Calculated properties

At the DFT-r2SCAN level, Au2P3 (C2/m) shows a calculated E_gap of 0.0 eV.

At the DFT-r2SCAN level, CsBiO2 (C2/c, monoclinic) shows a calculated E_gap of 2.7 eV.

According to r²SCAN+U, Ni2V2O7 (P21/c, monoclinic) has a calculated E_gap of 2.8 eV.

According to DFT-r2SCAN, Hf3SiO8 (P-43m, cubic) has a calculated E_gap of 4.8 eV.